Calculated properties

Within r2SCAN+U, vanadium dioxide (VO₂) (space group C2/m) is found to have an isochoric specific heat at 298 K of 0.648 J/(g K). Within r2SCAN+U, Cs₂NaVF₆ (space group C2/m) is found to have an isochoric specific heat at 298 K of 0.490 J/(g K). Within r2SCAN+rVV10, GeSb₄Te₆S (space group P3̄m1) is found to have an isochoric specific heat at 298 K of 0.216 J/(g K). Within r2SCAN+U, Co₃O₂F₄ (space group P2₁/c) is found to have an isochoric specific heat at 298 K of 0.641 J/(g K). Sr₂CuZn₂P₃ (space group P6₃/mmc) was studied in r2SCAN meta-GGA, where its isochoric specific heat at 298 K equals 0.402 J/(g K). Within r2SCAN+rVV10, LaHBr2 (space group P63/mmc) is found to have an isochoric specific heat at 298 K of 0.262 J/(g K). Within r2SCAN+rVV10, Ag₂ZnGeTe₄ (space group I4̄) is found to have an isochoric specific heat at 298 K of 0.224 J/(g K). CdSnF6 (space group R-3) was studied in r2SCAN meta-GGA, where its isochoric specific heat at 298 K equals 0.489 J/(g K). manganese sulfite (MnSO₃) (space group R3̄) was studied in r2SCAN+U, where its isochoric specific heat at 298 K equals 0.667 J/(g K). HgCd₇Te₈ (space group F4̄3m) was studied in r2SCAN+rVV10, where its isochoric specific heat at 298 K equals 0.194 J/(g K). Within r2SCAN meta-GGA, Pr₃Si₆N₁₁ (space group P4bm) is found to have an isochoric specific heat at 298 K of 0.416 J/(g K). GdScBr6 (space group C2) was studied in r2SCAN+rVV10, where its isochoric specific heat at 298 K equals 0.282 J/(g K). Ag2PtF6 (space group R-3) was studied in r2SCAN+rVV10, where its isochoric specific heat at 298 K equals 0.365 J/(g K). maricite sodium iron phosphate was studied in r2SCAN+U, where its isochoric specific heat at 298 K equals 0.708 J/(g K). CaNiP4O12 (space group C2/c) was studied in r2SCAN+U, where its isochoric specific heat at 298 K equals 0.685 J/(g K). Within r2SCAN+rVV10, Cs2SeCl6 (space group Fm-3m) is found to have an isochoric specific heat at 298 K of 0.385 J/(g K). Bi2SiO5 (space group Cmc21) was studied in r2SCAN meta-GGA, where its isochoric specific heat at 298 K equals 0.286 J/(g K). Within r2SCAN+rVV10, phosphonium bromide (PH₄Br) (space group P4/nmm) is found to have an isochoric specific heat at 298 K of 0.656 J/(g K). ZnNiTiO₄ (space group Imma) was studied in r2SCAN+U, where its isochoric specific heat at 298 K equals 0.567 J/(g K). GeAs₂Te₄ (space group Pnma) was studied in r2SCAN+rVV10, where its isochoric specific heat at 298 K equals 0.232 J/(g K). ZnPSeS₂ (space group C2/m) was studied in r2SCAN+rVV10, where its isochoric specific heat at 298 K equals 0.457 J/(g K). Within r2SCAN meta-GGA, BaSr₂Ge₃O₉ (space group P1̄) is found to have an isochoric specific heat at 298 K of 0.428 J/(g K). Within r2SCAN meta-GGA, BaAl₂O(BO₃)₂ (space group R32) is found to have an isochoric specific heat at 298 K of 0.576 J/(g K). Mg2Te2O7 (space group Cm) was studied in r2SCAN meta-GGA, where its isochoric specific heat at 298 K equals 0.488 J/(g K).